PBEsol on r2SCAN+rVV10 geometries predicts that the short-circuited Ru(0001)/Pca2_1-Hf₀.₅Zr₀.₅O₂(111)/Ru(0001) heterostructure (6 cation planes thick, ordered alloy, hcp Ru strained to fit the film, abrupt single-domain model, polarization counted from cubic fluorite, with Si in place of all the outermost cations at its top interface) (remark: not checked against measurements) has a difference in average electron barrier height of the two interfaces (polarization up minus down) of 0.25 eV and a [E(P↑) − E(P↓)]/A of -0.08 J/m2.